Computed values

With r²SCAN, we obtain for a neutral O interstitial (O_i) in Ag6GaAl in P4/mmm, #123 (supercell of 32 atoms) a displacement d_max of the most displaced host atom of 0.503 angstrom.
Calculations on the neutral C self-interstitial (C_i) in LaCoC in P42/mmc, #131 (supercell of 24 atoms) with r²SCAN yield a displacement d_max of the most displaced host atom of 0.587 angstrom.